MoN6Nb2Zr3 (P3m1); DFT-r2SCAN; DOS within ~0.4 eV of EF: 0.386 states/eV per atom